DFT results

| compound | space group | case | method | remark | result |
|---|---|---|---|---|---|
| a-Al2O3/a-In3GaZn2O8 interface with a nearby oxygen vacancy | - | a-Al2O3 side, 5.2 Å from interface 2, site with 3 Al nearest neighbors | HSE06 hybrid DFT | one site in one model; one charge is only metastable; the glass itself may hold the carrier; this method missed its lab check; includes rebonding | vertical level above valence band of amorphous In3GaZn2O8 (charge 0 to +1) 0.83 eV; relaxation energy after the vertical transition (charge 0 to +1) 1.98 eV; mass-weighted displacement ΔQ between the charge states (+1/0) 9.7 amu^½ Å |
| Ge DB backed by three Ge atoms near the Ge(001)/GeO2 interface | - | 1.5 Å into the Ge from interface 2, total charge 0, reaction: Ge• + HF → Ge-F + H | RPBE | one path at one site in one model; the released atom ends up bonded, not free; more than one step, with one saddle converged; not checked against measurements | reverse barrier 0.54 eV |
| Ru | P6_3/mmc | freestanding (10-10) thin film (t = 0.94 nm), slab of 8 atomic layers cleaved to leave Ru 0.78 Å above the underlying plane on each face | RPBE on rescaled r2SCAN geometries | functionals differ widely on its moments | density of states at the Fermi level 1.33 states/(eV atom) |
| B2 YIn | Pm-3m | r2SCAN structure | r2SCAN meta-GGA | - | ballistic conductance per area (across the (001) plane) 0.325 ×10¹⁵ S/m²; ballistic conductance per area (across the (110) plane) 0.338 ×10¹⁵ S/m²; ballistic conductance per area (across the (111) plane) 0.335 ×10¹⁵ S/m² |
| gaseous CFClI | - | name: chlorofluoroiodomethyl radical | ωB97M-V//ωB97X-D3(BJ) | - | I 5p share of the extra electron's orbital in the relaxed anion 34 %; C 2p share of the extra electron's orbital in the relaxed anion 28 %; C 2s share of the extra electron's orbital in the relaxed anion 18 %; Cl 3p share of the extra electron's orbital in the relaxed anion 11 %; F 2p share of the extra electron's orbital in the relaxed anion 6 %; root-mean-square radius of the extra electron's orbital in the relaxed anion 2.0 Å |
| the asymmetric 33.6° grain boundary (-2 -13 5)/(-3 -3 2) (Σ33) in CsCl-type ScAl | - | - | r2SCAN + Landauer transport | this method missed its lab check on pure metals' clean boundaries; a lower structure may exist; may depend on the cell's size; a form of nearly equal energy has another resistance | specific resistance 4.29 fΩ m²; mean electron reflection probability 62.1 %; Landauer conductance per area 0.1447 ×10¹⁵ S/m² |
| the reaction TiCpCl3* + AlCl2* → TiCpCl2* + AlCl3* on Al-terminated Al3Ti(110) | - | - | r2SCAN+rVV10//rev-vdW-DF2 | this method puts whole depositions too far uphill; may include the slab's own magnetism | reaction energy (each species adsorbed separately) -1.11 eV |
| gas-phase reaction HfCl4 + H2S → HfCl3(SH) + HCl | - | - | PBE0-D3(BJ) | - | magnitude of the transition state's imaginary frequency 167 cm-1; S-H distance in the transition state (breaking bond) 1.830 Å; Hf-Cl distance in the transition state (breaking bond) 2.766 Å; Cl-H distance in the transition state (forming bond) 1.424 Å; Hf-S distance in the transition state (forming bond) 2.546 Å |
| decomposition of adsorbed Al(CH3CH(CH3)O)(CH3)2 to adsorbed Al(CH3)2 and CH3CH(CH3)O fragments on the Al-terminated (110) surface of γ-TiAl | - | - | RPBE//rev-vdW-DF2 | - | activation barrier from the adsorbed reactant 0.72 eV; energy of the transition state relative to the gas-phase reactant -0.02 eV |
| bare Cu(111) | - | reaction TaCl5 → TaCl4* + Cl*, 0.88 nm² cell, gas at 10 Pa | transition-state theory on optB88-vdW//r2SCAN+rVV10 | r2SCAN+rVV10 missed its lab check on sticking probabilities; the product can fall back, so it assumes a further step that takes 1 s | log10 of the net rate per site in s⁻¹, ignoring competing reactions (150 °C) 2.2; log10 of the net rate per site in s⁻¹, ignoring competing reactions (250 °C) -0.7; log10 of the net rate per site in s⁻¹, ignoring competing reactions (350 °C) -2.7; log10 of the net rate per site in s⁻¹, ignoring competing reactions (450 °C) -4.0 |
| reaction star-C4* → CCC* + C* on Al/Co-terminated CoAl(110) | - | star-C4: three bare carbon atoms around a fourth | harmonic transition-state theory on RPBE//rev-vdW-DF2 | the program warned about an electronic state | log10 of the forward rate constant in s⁻¹ (200 °C) 6.2; log10 of the forward rate constant in s⁻¹ (300 °C) 7.5; log10 of the forward rate constant in s⁻¹ (400 °C) 8.3; log10 of the backward rate constant in s⁻¹ (300 °C, per site at unit coverages) -3.3 |
| beta-Ga2O3 | C2/m | As on O's site, threefold (two tetrahedral Ga neighbors) O site, charge +1, no free-carrier scattering, 1e20 defects/cm³, averaged over directions | PBEsol (partly with r2SCAN force constants) + T-matrix and Boltzmann transport | the same calculation in r2SCAN missed its lab check on dopants that give free carriers; the defect's scattering is probably a little low | lattice thermal conductivity at 300 K (free paths limited by boundaries to 20 nm) 4.70 W/(m K); lattice thermal conductivity at 300 K (free paths limited by boundaries to 100 nm) 7.05 W/(m K); lattice thermal conductivity at 300 K (free paths limited by boundaries to 1000 nm) 10.4 W/(m K) |